First-principles data

bare w-ZnO(10-10), surface O atom (bonded to 2 Zn, and to Si of the adsorbate; 0.2 Å above the adsorbate-free surface's top heavy atom) beside the adsorbed product of the step Si2Cl6 → SiCl3* + SiCl3* (SiCl3 = trichlorosilyl), coverage = 0.75/nm2 by r2SCAN on r2SCAN+rVV10 geometries (remark: the product may have lower forms) → atoms-in-molecules (AIM) charge on O in the ground state -1.49 e, final-state partial charge on O from Bader analysis, including the charge of the core hole -0.89 e
hafnium zirconate [Pc], complex formed by a N-on-O substitution and a Sr-on-Hf substitution, polar orthorhombic phase, Hf and Zr in alternate (001) planes, charge 0, spin 1/2, on the O site with 2 Hf and 1 Zr at a mean 2.11 Å, about C1 symmetry, nucleus: Hf with 7 O at 2.03 to 2.37 Å, 3.0 Å from the atom with the most spin by r2SCAN on HSE06 geometries → ∫(ρ↑ − ρ↓) dV over the atom's Voronoi cell 0.009 electrons
4H-carborundum, complex formed by a Cl-on-C substitution and N in an interstitial position, most stable geometry for each charge state by r²SCAN (remark: its two charges lie on unlike sites or axes; one charge would lose its carrier to a band; not checked against measurements) → acceptor ionization energy (-/0) 2.96 eV, pressure coefficient of ε(0/-1) − E$_V$ 6 meV/GPa, pressure derivative of the (0/-1) level depth below the conduction-band minimum -4 meV/GPa
Cl adatom on Rh(110), Cl at its most stable site, 1.6 atoms/nm² by rev-vdW-DF2 → largest atomic displacement in the host lattice 0.07 Å, host-lattice distortion energy E$_{dist}$ 0.05 eV
the gas-phase ligand exchange SiH2(CH3)(N(CH3)2) + SiH4 → SiH3N(CH3)2 + SiH3CH3 by PW6B95-D3(BJ)//ωB97X-D3(BJ) (remark: not checked against measurements) → singlet TS enthalpy relative to isolated reactants (T = 298 K) 243.1 kJ mol⁻¹
aluminium nitride, complex formed by a Ga-on-Al substitution and a Hf-on-Al substitution, charge 0, spin 1/2, about C1 symmetry, nucleus: Al with 4 N at 1.90 to 1.92 Å, 2.98 Å from the atom with the most spin by PBEsol on HSE06 geometries (remark: the isotropic part lacks core polarization) → a$_{iso}$(²⁷Al) 20.2 MHz, ²⁷Al anisotropic hyperfine constant b (A∥ = a + 2b) 6.91 MHz
amorphous In-Ga oxide (In:Ga = 1:2), Ga atom (bonded to 5 O; 2.62 Å from the defect) at interstitial H (charge +1; as a hydroxyl; nearest metals Ga at 2.4 Å, Ga at 2.5 Å, In at 2.5 Å, Ga at 2.6 Å and In at 2.8 Å) by r²SCAN (remark: such values missed their lab check; a learned potential made the glass) → C_Q (e²qQ/h) of ⁷¹Ga -8.5 MHz, asymmetry parameter η of the electric field gradient tensor 0.57
hydroxylated α-Al$_2$O$_3$(0001) slab bearing 15.3 bridging OH per square nanometer of surface, band of the antisymmetric Al-O stretch of O bonded to two Al and Hf (mixed with the skeletal bend at Al bonded to six O; antisymmetric Al-O stretch of OH bonded to two Al; one mode per cell) at the reacting site after the step O-H* + Hf(OMe)4 → O-Hf(OMe)3* + MeOH, slab model with a cell area of 1.4 nm² by r2SCAN+rVV10 (remark: the product may have lower forms; less sure, as it couples to atoms that were held) → contribution of the assigned motion to the band 19 %